We ran rev-vdW-DF2 on the band of the Si-O stretch of O bonded to Mo and Si (mixed with the Mo-O stretch of O bonded to Mo and Si; one mode per cell) at the reacting site after the step O-MoCl4* + BEt3 → O-MoEtCl3* + BEt2Cl (earlier: MoCl5 binds at O-H and loses Cl as HCl) on hydroxylated α-cristobalite SiO2(101) (single silanols, 4.9 OH/nm²) (1.6 nm² cell) (remark: such values missed their lab check in r2SCAN+rVV10; the product may have lower forms) and found that its harmonic frequency is 969 cm⁻¹.